First-principles data

Y<sub>2</sub>Pd<sub>2</sub>Ge<sub>3</sub> (space group Cmcm, No. 63)
functional: DFT-r2SCAN
γ (most stable face and termination): 0.85 J m⁻²
WF of the most easily formed facet in its most stable termination: 4.05 eV

Sc<sub>5</sub>As<sub>4</sub>Te (space group Immm, No. 71)
functional: DFT-r2SCAN
γ (most stable face and termination): 0.59 J m⁻²
WF of the most easily formed facet in its most stable termination: 3.79 eV

Y<sub>3</sub>Sb<sub>2</sub>Te (space group I4/mmm, No. 139)
functional: DFT-r2SCAN
γ (most stable face and termination): 0.43 J m⁻²
WF of the most easily formed facet in its most stable termination: 2.77 eV

Cu<sub>5</sub>Au<sub>4</sub>Al (space group P-1, No. 2)
functional: DFT-r2SCAN
γ (most stable face and termination): 1.00 J m⁻²
WF of the most easily formed facet in its most stable termination: 5.09 eV

ordered ZrSn<sub>0.25</sub>Si<sub>1.75</sub> (space group P-1, No. 2)
functional: DFT-r2SCAN
γ (most stable face and termination): 0.96 J m⁻²
WF of the most easily formed facet in its most stable termination: 4.60 eV

Ta3C2 (space group P-3m1)
functional: DFT-r2SCAN
γ (most stable face and termination): 2.46 J m⁻²
WF of the most easily formed facet in its most stable termination: 4.84 eV

Hf<sub>2</sub>Te (space group C2/m, No. 12)
functional: r2SCAN+rVV10
γ (most stable face and termination): 0.73 J m⁻²
WF of the most easily formed facet in its most stable termination: 3.94 eV

tetragonal lanthanum carbide (space group I4/mmm, No. 139)
functional: DFT-r2SCAN
γ (most stable face and termination): 0.64 J m⁻²
WF of the most easily formed facet in its most stable termination: 2.21 eV